Calculations on AgTaO3/Ba0.5Sr0.5GeO3 on AgTa0.25Sb0.75O3(001) with a dielectric-dependent hybrid + spin-orbit coupling (remark: this method failed a lab check: barrier for electrons) yield a conduction-band edge of Ba0.5Sr0.5GeO3 above that of AgTaO3 of -2.165 eV.
With HSE06 + spin-orbit coupling, we obtain for a Hg0.5625Cd0.4375Se/ZnTe heterostructure (substrate: ZnTe(001)) a conduction-band edge of ZnTe above that of Hg0.5625Cd0.4375Se of 1.978 eV, a valence-band edge of Hg0.5625Cd0.4375Se above that of ZnTe of -0.382 eV, a calculated energy gap of Hg0.5625Cd0.4375Se of 0.393 eV and a calculated energy gap of ZnTe of 1.989 eV.
With a dielectric-dependent hybrid + spin-orbit coupling, we obtain for a β-Al1.5Ga0.5O3/β-Al0.75Ga1.25O3 heterostructure (substrate: β-Al0.75Ga1.25O3(001)) a conduction-band edge of β-Al0.75Ga1.25O3 above that of β-Al1.5Ga0.5O3 of -0.669 eV, a calculated energy gap of β-Al1.5Ga0.5O3 of 6.831 eV and a calculated energy gap of β-Al0.75Ga1.25O3 of 5.937 eV.
Calculations on In0.8125Ga0.1875As/AlSb on GaSb(001) with HSE06 + spin-orbit coupling yield a conduction-band edge of AlSb above that of In0.8125Ga0.1875As of 1.360 eV, a valence-band edge of In0.8125Ga0.1875As above that of AlSb of -0.125 eV, a calculated energy gap of In0.8125Ga0.1875As of 0.221 eV and a calculated energy gap of AlSb of 1.456 eV.
With a dielectric-dependent hybrid + spin-orbit coupling, we obtain for a β-AlIn0.5Ga0.5O3/β-Al0.75In0.25GaO3 heterostructure (substrate: β-Ga2O3(−201)) a conduction-band edge of β-Al0.75In0.25GaO3 above that of β-AlIn0.5Ga0.5O3 of 0.208 eV, a calculated energy gap of β-AlIn0.5Ga0.5O3 of 5.128 eV and a calculated energy gap of β-Al0.75In0.25GaO3 of 5.527 eV.
Calculations on a ZnS0.9375Te0.0625/AlP heterostructure (substrate: Al0.9375Ga0.0625P(110)) with HSE06 + spin-orbit coupling (remark: this method failed a lab check: barrier for electrons) yield a conduction-band edge of AlP above that of ZnS0.9375Te0.0625 of -0.295 eV.
Calculations on In0.5625Ga0.4375Sb/In0.5Al0.5Sb on In0.5625Al0.4375Sb(001) with HSE06 + spin-orbit coupling yield a conduction-band edge of In0.5Al0.5Sb above that of In0.5625Ga0.4375Sb of 0.588 eV, a valence-band edge of In0.5625Ga0.4375Sb above that of In0.5Al0.5Sb of 0.243 eV, a calculated energy gap of In0.5625Ga0.4375Sb of 0.135 eV and a calculated energy gap of In0.5Al0.5Sb of 0.966 eV.
Calculations on an Al0.5625Ga0.4375As0.0625Sb0.9375/GaAs0.1875Sb0.8125 heterostructure (substrate: InAs(001)) with HSE06 + spin-orbit coupling yield a conduction-band edge of GaAs0.1875Sb0.8125 above that of Al0.5625Ga0.4375As0.0625Sb0.9375 of -0.612 eV, a valence-band edge of Al0.5625Ga0.4375As0.0625Sb0.9375 above that of GaAs0.1875Sb0.8125 of -0.223 eV, a calculated energy gap of Al0.5625Ga0.4375As0.0625Sb0.9375 of 1.256 eV and a calculated energy gap of GaAs0.1875Sb0.8125 of 0.422 eV.
With HSE06 + spin-orbit coupling, we obtain for Ge/Si on Ge(110) a conduction-band edge of Si above that of Ge of -0.447 eV, a valence-band edge of Ge above that of Si of 0.576 eV, a calculated energy gap of Ge of 0.716 eV and a calculated energy gap of Si of 0.845 eV. Experiment gives the interface of Si with Ge a conduction band offset of 0.26 eV (in size, capacitance-voltage) and a valence band offset of 0.83 eV (in size, film, Ge pseudomorphically strained on Si, X-ray photoelectron spectroscopy).
Calculations on LaScO3/La0.5Y0.5In0.25Lu0.75O3 on La0.5Y0.5In0.25Lu0.75O3(001) with a dielectric-dependent hybrid + spin-orbit coupling (remark: this method failed a lab check: barrier for electrons) yield a conduction-band edge of La0.5Y0.5In0.25Lu0.75O3 above that of LaScO3 of 0.053 eV.
Calculations on a β-Al1.25In0.25Ga0.5O3/β-Al0.5Ga1.5O3 heterostructure (substrate: β-Ga2O3(001)) with a dielectric-dependent hybrid + spin-orbit coupling yield a conduction-band edge of β-Al0.5Ga1.5O3 above that of β-Al1.25In0.25Ga0.5O3 of -0.285 eV, a calculated energy gap of β-Al1.25In0.25Ga0.5O3 of 5.923 eV and a calculated energy gap of β-Al0.5Ga1.5O3 of 5.391 eV.
With a dielectric-dependent hybrid + spin-orbit coupling, we obtain for a PbZrO3/PbZr0.5Ti0.5O3 heterostructure (substrate: PbZr0.5Ti0.5O3(001)) (remark: this method failed a lab check: barrier for electrons) a conduction-band edge of PbZr0.5Ti0.5O3 above that of PbZrO3 of -0.184 eV.